{"compound": "amorphous ternary oxide containing indium and gallium in a mole ratio of 3 to 1", "system": "In atom (with a share of the trapped electrons; neighbours O at 2.06, 2.12, 2.18 and 2.38 Å; nearest metal In at 2.71 Å; 3.91 Å from the defect) at interstitial H (charge -1; as a hydroxyl; nearest metals In at 2.4 Å, Ga at 2.6 Å, In at 2.6 Å, In at 2.7 Å and In at 2.8 Å)", "method": "r2SCAN", "remark": "not checked against measurements; a learned potential made the glass; it may ionize in a larger cell; metals trap two of the electrons, and in HSE06 such forms are almost never as stable as charge +1; without the cell's charged background, about 0.2 eV higher per unit of positive charge; with the core hole its sign may differ", "initial-state In 1s binding-energy shift (relative to its element's mean in the defect-free film) [eV]": -0.14, "initial-state In 1s binding-energy shift (relative to the same atom without the defect) [eV]": 0.32}
{"compound": "amorphous In-Ga-Zn oxide (In:Ga:Zn = 3:2:1)", "system": "In atom (bonded to 5 O and 1 H; to 6 O without the defect; 2.01 Å from the defect) at an O vacancy holding one H (charge -1; as H on metal; the missing O was bonded to 3 In; nearest metals In at 1.9 Å, In at 2.0 Å, In at 2.4 Å, In at 3.0 Å and Ga at 3.5 Å)", "method": "r2SCAN", "remark": "not checked against measurements; a learned potential made the glass; metals trap two of the electrons, and in HSE06 such forms are almost never as stable as charge +1; without the cell's charged background, about 0.2 eV higher per unit of positive charge; with the core hole its sign may differ", "initial-state In 1s binding-energy shift (relative to its element's mean in the defect-free film) [eV]": -0.29, "initial-state In 1s binding-energy shift (relative to the same atom without the defect) [eV]": 0.17}